Simulation summary

interface between Fe(110) and ZrO2(001) (tetragonal zirconia type) / r²SCAN+rVV10 (remark: this method failed a lab check: a work of adhesion's change between two substrates) / work of separation W_sep 1.82 J m⁻² / adhesion work (no more than twice the surface energy of the metal) 1.82 J m⁻² / angle of contact 111 ° [expt.: Fe on ZrO2: work of adhesion = 1.37 J/m² (liquid metal, in Ar + H2, sessile drop contact angle)]
Im-3m K(110) on P63/mmc NiSb(10-10) / r²SCAN+rVV10 / work of separation W_sep 1.23 J m⁻² / minimum atom–atom distance between film and substrate 3.20 Å / ΔΦ (film relative to the substrate) -2.33 eV
TmOI(001) deposited on ZnO(11-20) / r²SCAN+rVV10 / work of separation W_sep 0.474 J m⁻² / minimum atom–atom distance between film and substrate 2.97 Å / interfacial dipole -1.06 eV
TiS3(10-1) deposited on HfSe3(001) / r²SCAN+rVV10 / work of separation W_sep 0.310 J m⁻² / minimum atom–atom distance between film and substrate 3.39 Å / interfacial dipole 0.0755 eV
YGe3(010) deposited on BaS(100) / r²SCAN+rVV10 (remark: this method failed a lab check: work of separation) / work of separation W_sep 0.700 J m⁻²
P63/mmc TaS2(0001) on P63/mmc Nb4AlC3(0001) / r²SCAN+rVV10 / work of separation W_sep 2.89 J m⁻² / minimum atom–atom distance between film and substrate 2.46 Å / ΔΦ (film relative to the substrate) 1.48 eV
KAlF4(001) deposited on BaSnF6(10-10) / r²SCAN+rVV10 / work of separation W_sep 0.152 J m⁻² / minimum atom–atom distance between film and substrate 2.66 Å / interfacial dipole -0.0163 eV
MoO3(100) deposited on TiO2(110) [P42/mnm] / r²SCAN+rVV10 / work of separation W_sep 0.204 J m⁻² / minimum atom–atom distance between film and substrate 2.59 Å / interfacial dipole 0.0337 eV
hexagonal CdS(10-10) deposited on InSe(0001) [P-6m2] / r²SCAN+rVV10 / work of separation W_sep 0.319 J m⁻² / minimum atom–atom distance between film and substrate 3.07 Å / interfacial dipole 0.648 eV
Ag(111) deposited on tetragonal ZrO2(100), lattice match 4 / r²SCAN+rVV10 (remark: this method failed a lab check: work of separation) / work of separation W_sep 0.942 J m⁻²
ScSi(001) deposited on LiF(100) / r²SCAN+rVV10 (remark: this method failed a lab check: work of separation) / work of separation W_sep 0.432 J m⁻²
AuZn(110) deposited on HfSe3(001) / r²SCAN+rVV10 (remark: this method failed a lab check: work of separation) / work of separation W_sep 0.715 J m⁻²
P63/mmc Ti2AlC(0001) on P63mc AlN(10-10), fit 4 / r²SCAN+rVV10 (remark: this method failed a lab check: work of separation) / work of separation W_sep 3.02 J m⁻²
cubic CdS(110) deposited on InAs(110) / r²SCAN+rVV10 / work of separation W_sep 1.20 J m⁻² / minimum atom–atom distance between film and substrate 2.56 Å / interfacial dipole 0.251 eV
I-42d CdSiAs2(110) on P-4m2 HgCdTe2(100) [zincblende (110)] / r²SCAN+rVV10 / work of separation W_sep 0.477 J m⁻² / minimum atom–atom distance between film and substrate 2.48 Å / interfacial dipole 0.0764 eV
interface between Ce(001) and fluorite-structured CaF2(110) / r²SCAN+rVV10 (remark: this method failed a lab check: a work of adhesion's change between two substrates) / work of separation W_sep 0.790 J m⁻² / adhesion work (no more than twice the surface energy of the metal) 0.790 J m⁻² / angle of contact 117 °
CaF2(111) deposited on LiBr(100) / r²SCAN+rVV10 / work of separation W_sep 0.262 J m⁻² / minimum atom–atom distance between film and substrate 1.93 Å / interfacial dipole -0.870 eV
NbGa3(001) deposited on SrO(100), lattice match 2 / r²SCAN+rVV10 (remark: this method failed a lab check: work of separation) / work of separation W_sep 0.816 J m⁻²
KF(100) deposited on La2O2S(01-11) / r²SCAN+rVV10 / work of separation W_sep 0.331 J m⁻² / minimum atom–atom distance between film and substrate 2.56 Å / interfacial dipole -1.88 eV
interface between Ta(110) and C-terminated antiperovskite-structured Ti3AlC(001) / r²SCAN+rVV10 / work of separation W_sep 4.28 J m⁻² / adhesion work (no more than twice the surface energy of the metal) 4.28 J m⁻² / angle of contact 60.1 ° / interface distance d_int 1.71 Å
ScN(100) deposited on tetragonal ZrO2(001) / r²SCAN+rVV10 / work of separation W_sep 1.85 J m⁻² / minimum atom–atom distance between film and substrate 2.05 Å / interfacial dipole -1.55 eV
BaSnO3(100) deposited on cubic SrZrO3(100) / r²SCAN+rVV10 / work of separation W_sep 3.18 J m⁻² / minimum atom–atom distance between film and substrate 2.00 Å / interfacial dipole 0.954 eV
TiN(100) deposited on Tm(0001), lattice match 2 / r²SCAN+rVV10 / work of separation W_sep 2.74 J m⁻² / minimum atom–atom distance between film and substrate 2.30 Å / ΔΦ (film relative to the substrate) -0.509 eV
TiSb2(110) deposited on AlGaN2(100) [wurtzite (11-20)] / r²SCAN+rVV10 (remark: this method failed a lab check: work of separation) / work of separation W_sep 1.68 J m⁻²
MgS(100) deposited on ferroelectric orthorhombic ZrO2(100) / r²SCAN+rVV10 / work of separation W_sep 1.65 J m⁻² / minimum atom–atom distance between film and substrate 1.96 Å / interfacial dipole -0.714 eV
AlN(10-10) deposited on SnSe(010) [Cmcm] / r²SCAN+rVV10 / work of separation W_sep 1.03 J m⁻² / minimum atom–atom distance between film and substrate 2.24 Å / interfacial dipole 0.107 eV
Ta2Se3(10-1) deposited on Li2Se(110) / r²SCAN+rVV10 (remark: this method failed a lab check: work of separation) / work of separation W_sep 0.326 J m⁻²
1T'-MoTe2(001) deposited on monoclinic HfO2(11-1) / r²SCAN+rVV10 (remark: this method failed a lab check: work of separation) / work of separation W_sep 0.494 J m⁻²
MgO(100) deposited on AlInP2(100) [zincblende (110)] / r²SCAN+rVV10 / work of separation W_sep 0.552 J m⁻² / minimum atom–atom distance between film and substrate 1.87 Å / interfacial dipole -2.54 eV
BeO(10-10) deposited on InSe(0001) [P63/mmc] / r²SCAN+rVV10 / work of separation W_sep 0.285 J m⁻² / minimum atom–atom distance between film and substrate 3.09 Å / interfacial dipole -0.0246 eV
Pt3Si(110) deposited on monoclinic ZrO2(110) / r²SCAN+rVV10 (remark: this method failed a lab check: work of separation) / work of separation W_sep 1.71 J m⁻²
TiSi(210) deposited on BeSiN2(010) / r²SCAN+rVV10 (remark: this method failed a lab check: work of separation) / work of separation W_sep 1.98 J m⁻²